Simulation summary

Calculations on the (100) face of AlB2As3 (space group I-4m2, #119) (8.9 Å film) with r²SCAN (remark: doubtful) yield an electron work function of 4.75 eV.

With HSE, we obtain for the (010) face of FePtCu (space group Imm2, #44) (9.1 Å film) an electron work function of 4.41 eV.

With GAM, we obtain for a thin film exposing the (001) face of MoNi2 (about 8 Å thick ({0001} on the underlying hexagonal axes), with Pd for the outermost Ni) an electron work function of 4.91 eV.

Calculations on the (100) face of TiPdAu2 (space group Pmmn, #59) (4.7 Å film) with HLE17 yield an electron work function of 5.38 eV.